{"formula": "Co2Pd4Ni3", "sg": "C2/m", "xc": "PBEsol", "average DOS within approximately ±0.2 eV of the Fermi level [states/eV per atom]": 1.209, "degree of spin polarisation around EF [%]": -72.38, "largest local magnetic moment (spin contribution) [μB]": 1.878}
{"formula": "InZr3Bi5", "sg": "P6/mmm", "xc": "r2SCAN", "remark": "doubtful", "average DOS within approximately ±0.2 eV of the Fermi level [states/eV per atom]": 0.616}
{"formula": "tetragonal Ti5CoSi2", "sg": "#115", "xc": "LAK", "average DOS within approximately ±0.2 eV of the Fermi level [states/eV per atom]": 1.171}
{"formula": "FeGa", "sg": "Pm-3m", "case": "on the lattice of AgGa", "xc": "r2SCAN+SOC", "average DOS within approximately ±0.2 eV of the Fermi level [states/eV per atom]": 1.005, "largest local magnetic moment (spin contribution) [μB]": 3.160, "maximum on-site orbital magnetic moment (absolute value) [μB]": 0.099}
{"formula": "tetragonal Au3AgIn3Sb2", "sg": "#119", "xc": "LDA", "average DOS within approximately ±0.2 eV of the Fermi level [states/eV per atom]": 0.285}
{"formula": "δ-AuSn", "case": "-2% biaxial strain in the (0001) plane", "xc": "AM05", "average DOS within approximately ±0.2 eV of the Fermi level [states/eV per atom]": 0.333, "mean Fermi speed [10⁵ m/s]": 11.65, "⟨σ∥⟩ (tension positive) [GPa]": -3.137}
{"formula": "Ca3Ag4In2", "sg": "C2/m", "case": "-1.2% uniaxial strain along [100]", "xc": "PBEsol", "average DOS within approximately ±0.2 eV of the Fermi level [states/eV per atom]": 0.559, "strain energy per atom [meV atom⁻¹]": 0.379, "σ (uniaxial, tension positive) [GPa]": -0.465}
{"formula": "bcc Sb", "case": "at 4 GPa", "xc": "PBEsol+SOC", "average DOS within approximately ±0.2 eV of the Fermi level [states/eV per atom]": 0.574, "mean Fermi speed [10⁵ m/s]": 14.86}